Computed values

In4GaSn2 [R-3m, rhombohedral] by r²SCAN -> ε2 at 3 eV excluding the intraband (Drude) term 8.9, ε2 at 5 eV excluding the intraband (Drude) term 2.2
YB2C [P42/mbc] by r²SCAN -> absorption cross section per particle volume (C_abs/V) for a small sphere immersed in water, 400 to 700 nm 22 μm²/μm³, absorption cross section per particle volume (C_abs/V) for a small sphere immersed in water, 700 to 1350 nm 10 μm²/μm³